First-principles data

Formula	Space group	System	Theory	Remark	Result
Mg2ZnO3	Ama2	Cl substituting for O (site 1 of 3), 1 in 12	LDA	-	calculated largest gap near EF 2.036 eV; calculated highest occupied to lowest unoccupied eigenvalue gap 0.000 eV
Ga6Al2P3As5	Pm	-	r²SCAN	-	cell length a 7.907 Å; lattice constant b 3.954 Å; length of lattice vector c 11.18 Å
(110)-oriented Ti4CrN5 surface	I4/mmm	thickness t = 8.4 Å	GGA-PBEsol	not the ground state	work function 3.09 eV
(100)-oriented Co2AgCu surface	I4/mmm	thickness t = 5.3 Å	r²SCAN	-	average nearest-neighbor distance 2.512 Å; height difference between the highest and lowest nuclei in the film 3.898 Å; min. internuclear distance 2.436 Å
Ni2CuSb	Fm-3m	(110) surface, 10.4 Å film	HSE	-	density of electronic states g(E) within roughly 0.2 eV on either side of the Fermi level 0.363 states/eV per atom
Ba2WInO6	Fm-3m	neutral W_{i}, supercell size: 30 atoms	r2SCAN+D3(BJ)-ATM	-	density of electronic states g(E) within roughly 0.4 eV on either side of the Fermi level 0.360 states/eV per atom
(001)-oriented Pt2Cu surface	I4/mmm	thickness t = 22.3 Å	GGA-PBEsol	-	density of electronic states g(E) within roughly 0.2 eV on either side of the Fermi level 1.302 states/eV per atom
LiIrSn4	Fmmm	Cu_{Li}, 1/4 substitution	HSE	doubtful: it includes the strain energy of another functional's geometry	substitution energy E_sub 1.06 eV
(100)-oriented CdHg2Zn2Se5 surface	Imm2	thickness t = 8.3 Å	HSE	-	calculated energy gap 1.66 eV
Sc4Pt3Ag	R-3m	neutral H interstitial, 32-atom cell	optPBE-vdW	-	density of electronic states g(E) within roughly 0.4 eV on either side of the Fermi level 0.712 states/eV per atom
YTa2N4	Cmcm	As_{N} (next to 3 Ta and 2 Y), 1/24 substitution	HSE	-	density of electronic states g(E) within roughly 0.4 eV on either side of the Fermi level 0.112 states/eV per atom
TiRhAl5	P4/mmm	Ni_{Rh}, 1/4 substitution	HSE	-	density of electronic states g(E) within roughly 0.4 eV on either side of the Fermi level 0.305 states/eV per atom
Pd8Cu	I4/mmm	-	GGA-PBEsol	-	K0 201 GPa
barium magnesium tetrafluoride (BaMgF4)	Cmcm	(010) facet, thickness t = 21.6 Å	HSE	-	CBM depth below vacuum 0.98 eV
ZnIn2Se4	P3m1	sheet, 2 layers	PET-OMat-S+D3(BJ) (machine-learned potential)	-	cleavage energy Ecl 0.53 J/m²
Ba3Pd2Ag7	C2/m	neutral Pd_{Ag} (6-fold site), supercell size: 36 atoms	GGA-PBEsol	-	mean outward NN displacement Δr around the defect -0.011 Å; max. displacement of host atoms 0.048 Å
(111)-oriented Ca8Rh surface	Fm-3m	thickness t = 19.1 Å	r²SCAN	-	surface energy 0.42 J/m²
Cd3PbS4	Pm-3m	-	r2SCAN+rVV10	-	V/N 21.6 Å³/atom
Ti2CoIr3	R-3m	-	MACE-MPA-0 (machine-learned potential)	-	K0 230 GPa
Ta2MoFe	Fm-3m	(110) surface, 8.8 Å film	r²SCAN	-	average nearest-neighbor distance 2.608 Å; height difference between the highest and lowest nuclei in the film 6.611 Å; min. internuclear distance 2.516 Å
TiPdIn	P-62m	(10-10) surface, 4.4 Å film	GGA-PBEsol	-	surface energy 1.51 J/m²
Mo4Ni3	P6/mmm	-	EAM (force field)	-	VRH shear modulus G 81.11 GPa; VRH Young's modulus 209.7 GPa; stiffness matrix element C11 321.8 GPa; stiffness matrix element C12 128.2 GPa; stiffness matrix element C13 85.19 GPa; stiffness matrix element C33 284.0 GPa
Te3Se4	C2/m	neutral Vac_{Te} (site 2 of 2), supercell size: 35 atoms, chemical potential limit: Te-rich	PET-OMat-S+D3(BJ) (machine-learned potential)	-	energy of formation -0.06 eV
ScAl5N6	P-4m2	neutral Vac_{Sc}, supercell size: 48 atoms	vdW-DF-C09	-	total magnetic moment per cell 1 μ_B; maximum local spin moment 0.196 μ_B
(101)-oriented Sc3NiZn2 surface	P4/mmm	thickness t = 12.3 Å	GGA-PBEsol	-	density of electronic states g(E) within roughly 0.2 eV on either side of the Fermi level 0.828 states/eV per atom
PtAg2	P-3m1	-	PET-MAD-S 1.6 (machine-learned potential)	-	V/N 16.5 Å³/atom
14H-PbI2	P3m1	sheet, 1 layer	rVV10	-	formation energy from the elements -0.90 eV atom⁻¹
Ba4SrB3N6	Im-3m	Cs_{Ba}, 1/8 substitution	LDA	-	density of electronic states g(E) within roughly 0.4 eV on either side of the Fermi level 0.390 states/eV per atom
K2CN2	C2/m	(100) surface, 8.1 Å film	HISS	-	calculated energy gap 3.17 eV
Y6NiSiGe	P-6	-	PBEsol+DMFT	-	calculated energy gap 0.00 eV
CdHgAsBr	Pmma	freestanding sheet, 1-layer slab	r2SCAN+D3(BJ)	-	formation energy from the elements -0.42 eV atom⁻¹
Zr4TiNbN6	P3m1	neutral Zr_{Nb}, supercell size: 48 atoms	GGA-PBEsol	-	density of electronic states g(E) within roughly 0.4 eV on either side of the Fermi level 0.355 states/eV per atom